DFT results

PBEsol run on CaIrO3-type MgGeO3, Cu substitutional on Ge, 1 out of 6 finished: net spin magnetisation per cell = 1 μB, maximum site-projected spin moment = 0.437 μB
optPBE-vdW run on W3Si5C8 (Cm), neutral Si-on-C antisite (site 4 of 8), 32-atom supercell, referenced to the pure elements (remark: doubtful: it includes the strain energy of another functional's geometry) finished: E_form = 2.56 eV
HSE06 run on Sr3VN3 (Cmcm), neutral N vacancy (site 1 of 2), 28-atom cell finished: calculated maximum bandgap in the neighbourhood of the Fermi energy = 0.645 eV, calculated ε(lowest unoccupied) − ε(highest occupied) = 0.645 eV, net spin magnetisation per cell = 1 μB
r2SCAN+D3(BJ) run on Ga2TeSe (C2/m), two-dimensional (2D) nanosheet, 3-layer finished: ⟨dNN⟩ = 2.488 angstrom, vertical distance between the top and bottom atoms = 21.66 angstrom, average spacing between adjacent layers = 8.316 angstrom
HSE06+D3(BJ) run on VMo3S5Se3 (P3m1), neutral Mo vacancy (site 1 of 3), 36 atoms/cell finished: maximum site-projected spin moment = 1.120 μB
r2SCAN run on CdRbSbBr2Cl4 (C2) (remark: doubtful) finished: hole eff. mass (directional harmonic avg.) = 4.163 mₑ
LDA run on Ti2CuNiAl10 (Pm) (remark: doubtful: it includes the strain energy of another functional's geometry) finished: TiCuAl5–TiNiAl5 mixing energy (R3m endmembers as reference) = 2.292 meV atom⁻¹
r2SCAN+D3(BJ)-ATM run on VSrO3 (P2_1/m) finished: magnetic moment = 0.20 μB per atom
HSE06+D3(BJ) run on 1T-TiSe2 (P-3m1) finished: electronic DOS in a window of about ±0.4 eV centered on the Fermi energy = 0.166 states/eV per atom
r2SCAN0 run on TeAs2 (P-3m1), neutral As vacancy (site 1 of 3), 63 atoms/cell finished: maximum site-projected spin moment = 0.076 μB
optB86b-vdW run on GeSi3 (Pmm2), neutral Si vacancy (next to 2 Ge and 2 Si), 32-site supercell, μ_Ge at the Ge-rich limit (remark: doubtful: it includes the strain energy of another functional's geometry) finished: E_form = 2.75 eV
PBEsol run on (1 0 0)-oriented Ga2Pt2Ca surface (I4/mmm), 6.1 Å thick finished: calculated band gap = 0.00 eV